Simulation summary

Formula; Symmetry; System; Theory; Lowest ω_opt(Γ) (< 0 if imaginary) [cm^-1]
stannite copper cadmium tin sulphide; I-42m; +1.2% uniaxial strain parallel to [100]; PBEsol; 58.71